First-principles data

## HI on Cl-precovered Ir(111) (7.8 Cl/nm²), cell cross-section 1.03 nm^2
optB88-vdW//rev-vdW-DF2 results
remark: the same calculation in rev-vdW-DF2 missed its lab check on clean surfaces; the layer rearranges into a higher form than its reference, and a lower one may exist; the search may have missed a lower arrangement of the layer
adsorption energy (negative values indicate binding): -0.42 eV